{"formula": "MnSe2O5", "sg": "C2/c, no. 15", "case": "(0 0 1) facet, 10.2 Å thick film", "xc": "r2SCAN+rVV10", "ionization energy [eV]": 5.3}
{"formula": "Na5HCl4", "sg": "I4/mmm, no. 139", "case": "(1 0 0) facet, 7.8 Å thick film", "xc": "DFT-HSE06", "ionization energy [eV]": 5.9}
{"formula": "barium sulfate (BaSO4)", "sg": "Pnma, no. 62", "case": "(1 0 0) facet, 4.4 Å thick film", "xc": "HSE12+SOC", "ionization energy [eV]": 8.1}
{"formula": "NiAs-type magnesium selenide", "case": "(11-20) facet, 11.5 Å thick film", "xc": "BEEF-vdW", "ionization energy [eV]": 6.1}
{"formula": "PbSnSe2", "sg": "P4/nmm, no. 129", "case": "(1 0 0) facet, 8.7 Å thick film", "xc": "HISS", "ionization energy [eV]": 4.8}
{"formula": "BaSrCdAs2", "sg": "Cmc21", "case": "(100) surface, 9.0 Å film", "xc": "DFT-PBEsol", "ionization energy [eV]": 3.7}
{"formula": "HgTlCl", "sg": "P4/nmm, no. 129", "case": "(1 0 0) facet, 6.5 Å thick film", "xc": "DFT-PBEsol", "ionization energy [eV]": 5.4}
{"formula": "VOF3", "sg": "P21/c", "case": "sheet, 1 layer", "xc": "DFT (LDA)", "ionization energy [eV]": 9.9}
{"formula": "MgV2O2F8", "sg": "C2/m, no. 12", "case": "two-dimensional (2D) nanosheet, 3-layer-thick film", "xc": "rVV10", "ionization energy [eV]": 9.8}
{"formula": "ordered HfPtS1.5Se2.5", "case": "neutral Se vacancy (VSe) (site 2 of 3) in a sheet, supercell of 36 atoms", "xc": "DFT-PBEsol", "remark": "doubtful", "ionization energy [eV]": 5.4}
{"formula": "Rb2KAt3", "sg": "P-3m1, no. 164", "case": "(11-20) facet, 7.8 Å thick film", "xc": "rev-vdW-DF2", "ionization energy [eV]": 4.9}
{"formula": "ordered AlP0.8As0.2", "sg": "Cm, no. 8", "case": "(0 1 0) facet, 7.8 Å thick film", "xc": "DFT-HSE06", "ionization energy [eV]": 6.2}
{"formula": "CrAlSe3", "sg": "Cmc21, no. 36", "case": "two-dimensional (2D) nanosheet, 1L", "xc": "MVS", "ionization energy [eV]": 6.4}
{"formula": "ordered Si0.5Sn0.5", "sg": "Pmna, no. 53", "case": "(1 0 0) facet, 6.3 Å film with H-terminated surfaces", "xc": "DFT-r2SCAN", "ionization energy [eV]": 4.8}
{"formula": "GaAlPSb", "sg": "Cm", "case": "(010) surface, 6.1 Å film", "xc": "DFT-PBEsol", "ionization energy [eV]": 5.2}
{"formula": "InGa3Al2N6", "sg": "P31m, no. 157", "case": "(10-10) facet, 14.5 Å thick film", "xc": "DFT-PBEsol", "ionization energy [eV]": 6.0}
{"formula": "CsBeCl3", "sg": "C2/m, no. 12", "case": "(1 1 0) facet, 20.9 Å thick film", "xc": "DFT-PBEsol", "ionization energy [eV]": 6.5}
{"formula": "CaLa2ZrO6", "sg": "P21/c, no. 14", "case": "(0 1 0) facet, 6.0 Å thick film", "xc": "DFT (LDA)", "ionization energy [eV]": 5.4}
{"formula": "BaHgAsF", "sg": "P4/nmm, no. 129", "case": "(1 0 0) facet, 4.4 Å thick film", "xc": "DFT-HSE06", "ionization energy [eV]": 4.1}
{"formula": "ZnPSeS2", "sg": "C2/m, no. 12", "case": "two-dimensional (2D) nanosheet, 1L", "xc": "mTASK", "ionization energy [eV]": 6.1}
{"formula": "ordered Mg0.5Hg0.5Se", "sg": "I-42d, no. 122", "case": "(1 1 0) facet, 10.6 Å thick film", "xc": "DFT (LDA)", "ionization energy [eV]": 6.0}
{"formula": "ordered Mg0.25Hg0.75S0.75Se0.25", "sg": "R3m, no. 160", "case": "(11-20) facet, 10.4 Å thick film", "xc": "DFT-PBEsol", "ionization energy [eV]": 5.6}
{"formula": "YFeF6", "case": "Co substituting for Fe (CoFe) in a sheet, dopant: Co, 25%", "xc": "DFT-HSE06", "ionization energy [eV]": 10.3}
{"formula": "ordered In0.5Ga0.5Se0.75Te0.25", "sg": "Pm, no. 6", "case": "two-dimensional (2D) nanosheet, 2-layer-thick film", "xc": "rVV10", "remark": "doubtful", "ionization energy [eV]": 5.5}